Computed values

crystal, space group, system, theory, remark, average ε_∞, static refractive index n(0) averaged over directions, expt.
Cd5 Mg1 S2 Te4, P3m1, -, r2SCAN+D3(BJ)-ATM, doubtful, 6.494, 2.548, -
K3NaC4N4, Pm, -, GGA-PBEsol, -, 1.615, 1.271, -
CsNO3, Pmmn, +2% biaxial strain in the (100) plane, LDA, -, 2.482, 1.575, "unstrained CsNO3 (hexagonal, P31): refractive index = 1.55"
CaAl2Te4, P4/nbm, +1% biaxial strain in the (001) plane, r2SCAN+D4, -, 6.848, 2.617, -